[DFT-r2SCAN] 24R-SiC (R3m): net moment = 0.00 μB per atom
[r2SCAN+rVV10] monoclinic KCu3Te2 (C2/m): energy of formation = -0.38 eV per atom
[DFT-r2SCAN] trigonal Tl4Nb2O7 (P-3m1): net moment = 0.00 μB per atom
[r2SCAN+rVV10] orthorhombic KH2Cl3 (Imm2): energy of formation = -1.20 eV per atom
[r2SCAN+rVV10] orthorhombic InGa2AlSb4 (Pmn21): mean electron mass = 0.15 electron masses
[DFT-HSE06] orthorhombic LaMgO(BO3) (Pnma): calculated least direct gap = 6.35 eV, density = 4.85 g/cm³, energy above competing phases = 67 meV/atom
[DFT-r2SCAN] rhombohedral AuScS2 (R-3m) (remark: without LO-TO splitting): top optical phonon = 416 cm⁻¹
[DFT-r2SCAN] ScNi2Zn (Fm-3m): density = 7.08 g/cm³, energy above competing phases = 44 meV/atom, cohesive energy = 4.10 eV/atom, states at Fermi level = 0.69 per eV per atom